## SrNp2F11 in Ibam
r2SCAN+U results
plasma frequency ωp: 0.43 eV
Fermi velocity vF (rms): 0.59 ×10⁵ m/s
ρλ: 169 ×10⁻¹⁶ Ω m²
lowest plasma frequency ωp: 0.09 eV
maximum Drude plasma frequency: 0.71 eV
ρλ product along the best axis: 63.8 ×10⁻¹⁶ Ω m²

## C16H12N2O8Zn in Fdd2, #43
r2SCAN+rVV10 results
E_f: -0.45 eV atom⁻¹

## Mg2O4Sn in Pbam, #55
r²SCAN results
K0: 149 GPa

## As2CaZr in R-3m, #166
r²SCAN results
reflectance at a wavelength of 450 nm: 27 %
reflectance at a wavelength of 550 nm: 38 %
reflectance at a wavelength of 633 nm: 48 %
reflectance at a wavelength of 650 nm: 47 %

## HfPScSe in R3m, #160
r²SCAN results
reflectance at a wavelength of 450 nm: 32 %
reflectance at a wavelength of 550 nm: 36 %
reflectance at a wavelength of 633 nm: 47 %
reflectance at a wavelength of 650 nm: 49 %

## AgCuPd2 in P4/mmm, #123
r²SCAN results
11 component of the elastic stiffness tensor in Voigt notation: 200 GPa
12 component of the elastic stiffness tensor in Voigt notation: 109 GPa
13 component of the elastic stiffness tensor in Voigt notation: 148 GPa
33 component of the elastic stiffness tensor in Voigt notation: 169 GPa
44 component of the elastic stiffness tensor in Voigt notation: 80.1 GPa
66 component of the elastic stiffness tensor in Voigt notation: 45.3 GPa

## Cs2H4Mg in I4/mmm, #139
r²SCAN results
electron DOS effective mass: 1.2 m0
effective density of states at the conduction band edge at 300 K: 3.1e+19 cm^-3
ΔE to next CB: 1.15 eV
effective mass of holes: 1.2 m0
m*_DOS,h: 3.7 m0
effective density of states in the valence band at 300 K: 1.8e+20 cm^-3

## GaLi5S4 in P21/m, #11
r²SCAN results
Ga 4s electron count per atom (filled states): 0.9
centroid of the occupied Ga 4s PDOS (E_VBM = 0): -7.25 eV
Ga 4p electron count per atom (filled states): 1.8
S 3p electron count per atom (filled states): 5.1
centroid of the occupied S 3p PDOS (E_VBM = 0): -1.65 eV

## HgO4S in Pmn21, #31
r²SCAN results
K0: 71 GPa

## AlCs5H8 in I-4, #82
r2SCAN+rVV10 shifted to the HSE06 gap results
long-wavelength refractive index: 1.64
high-frequency dielectric constant: 2.70
RI at 589 nm: 1.69
birefringence Δn at long wavelengths: 0.033
Δn(589 nm): 0.045
Abbe no.: 16

## Bi2Br9Rb3 in P21/c, #14
r2SCAN+rVV10 results
effective mass of electrons: 0.98 m0

## At4Ba4Sn in C2/m, #12
r2SCAN+rVV10 results
volume: 50.4 A^3/atom

## Al3FeY in Pnma, #62
r²SCAN results
ρλ along the worst axis: 53.9 ×10⁻¹⁶ Ω m²

## CaCl2·2H2O in Pbcn, #60
r2SCAN+rVV10 results
mean Bader charge on calcium atoms: 1.64 e
mean Bader charge on oxygen atoms: -1.27 e
mean Bader charge on hydrogen atoms: 0.62 e
mean Bader charge on chlorine atoms: -0.79 e

## Br6Rb3Sn in R-3, #148
r2SCAN+rVV10 results
mean atoms-in-molecules (AIM) basin volume for Rb: 28.7 Å³
mean atoms-in-molecules (AIM) basin volume for Sn: 18.7 Å³
mean atoms-in-molecules (AIM) basin volume for Br: 42.0 Å³

## AgK2Se4V in Fddd, #70
r2SCAN+rVV10 results
theoretical density: 4.10 g/cc

## Fe2InPt8 in C2/m, #12
r²SCAN results
DOS at EF: 0.63 per eV per atom

## AlFe2Hf2 in Cmmm, #65
r²SCAN results
Im ε_inter at ħω = 3 eV: 16
Im ε_inter at ħω = 5 eV: 8.7

## Cu4GaScTiZn in P4/mmm, #123
r²SCAN results
real permittivity ε′ at 633 nm: -0.54
imaginary part of the dielectric function at 633 nm: 12

## CaTeO4 in P21/c
r2SCAN + SOC results
valence-band spin-splitting energy: 0.00 meV
VB spin-splitting coefficient α: 0.00 eV Å
conduction-band spin splitting: 0.00 meV
conduction-band spin-splitting constant α: 0.00 eV Å

## LiWF5 in C2/c
r2SCAN+U results
largest local spin moment inside an integration sphere: 0.91 μB
mean spin splitting ⟨ΔEs⟩ of the filled bands (topmost 1 eV): 0.006 eV
average spin splitting within 1 eV above the conduction band minimum: 0.036 eV
total energy of the lowest non-AM ordering minus that of the lowest AM ordering: 0.0 meV per magnetic atom

## As4Ba3Bi in Immm, #71
r2SCAN+rVV10 results
11 component of the elastic stiffness tensor in Voigt notation: 59.3 GPa
12 component of the elastic stiffness tensor in Voigt notation: 27.3 GPa
13 component of the elastic stiffness tensor in Voigt notation: 22.7 GPa
22 component of the elastic stiffness tensor in Voigt notation: 83.7 GPa
23 component of the elastic stiffness tensor in Voigt notation: 41.1 GPa
33 component of the elastic stiffness tensor in Voigt notation: 69.6 GPa

## RhSSe2Y4 in P2/m, #10
r²SCAN results
4d-projected local density of states at the Fermi level per eV per yttrium atom: 0.94
4d-projected local density of states at the Fermi level per eV per rhodium atom: 0.29
4p-projected local density of states at the Fermi level per eV per selenium atom: 0.084
3p-projected local density of states at the Fermi level per eV per sulfur atom: 0.066

## B2O6UYb in R-3, #148
r2SCAN+U results
5d-projected local density of states at the Fermi level per eV per ytterbium atom: 0.015
4f-projected local density of states at the Fermi level per eV per ytterbium atom: 4.53
6d-projected local density of states at the Fermi level per eV per uranium atom: 0.013
5f-projected local density of states at the Fermi level per eV per uranium atom: 4.40
2p-projected local density of states at the Fermi level per eV per boron atom: 0.011
2p-projected local density of states at the Fermi level per eV per oxygen atom: 0.036